Simulation summary

We ran DFT (PBEsol) on a neutral Cd-on-La antisite defect in LaAgCdP2 [P3m1] (45-atom supercell) and found that its calculated gap between the highest occupied and lowest unoccupied levels is 0.000 eV.
When a Cd-for-In substitution (site 1 of 2) in AuCuIn2Te4 [I-4] (25% Cd doping) is calculated with r2SCAN+D4+SOC, the calculated gap between the highest occupied and lowest unoccupied levels is 0.000 eV.
When a S-for-P substitution (site 1 of 3) in In7N2P3As2 [P1] (1 out of 6) is calculated with r2SCAN meta-GGA, the calculated gap between the highest occupied and lowest unoccupied levels is 0.000 eV.
When a neutral C vacancy in AgNCO [P21/m] (32-atom cell) is calculated with GW (G₀W₀@r2SCAN), the calculated gap between the highest occupied and lowest unoccupied levels is 2.188 eV.
We ran DFT (PBEsol) on a Ge-for-Sb substitution (site 3 of 5) in ordered In0.2Ga0.2Al0.6Sb [R3m] (1 out of 20) and found that its calculated gap between the highest occupied and lowest unoccupied levels is 0.000 eV.
We ran BEEF-vdW on a Sc-for-Al substitution (site 1 of 7) in GaAl7N7As [Pm] (1 out of 14) and found that its calculated gap between the highest occupied and lowest unoccupied levels is 0.000 eV.
When a Se-for-O substitution (site 3 of 4) in Ba2VO4 [P2_1/c] (1 out of 16) is calculated with B3PW91, the calculated gap between the highest occupied and lowest unoccupied levels is 2.297 eV, the total magnetic moment per cell is 4 Bohr magnetons and the largest single-site spin moment (m_max) is 0.893 Bohr magnetons.
When Ti substituting for Sn in AgBiSnS4 [Imma] (1 in 4) is calculated with AM05, the calculated gap between the highest occupied and lowest unoccupied levels is 0.068 eV.
We ran r2SCAN+rVV10 on neutral interstitial Hg in Cu2HgSiSe4 [I-42m] (32-atom supercell) and found that its calculated gap between the highest occupied and lowest unoccupied levels is 0.000 eV.
We ran HSE06 hybrid DFT on Pb substituting for Hg in stannite Cu2HgSiTe4 [I-42m] (1 in 4) and found that its calculated gap between the highest occupied and lowest unoccupied levels is 0.000 eV.
When Sn4Si3Ge5 [P3m1] is calculated with MS1, the calculated gap between the highest occupied and lowest unoccupied levels is 0.000 eV.
When stannite Cu2CdSnSe4 is calculated with r2SCAN+rVV10, the calculated gap between the highest occupied and lowest unoccupied levels is 0.000 eV.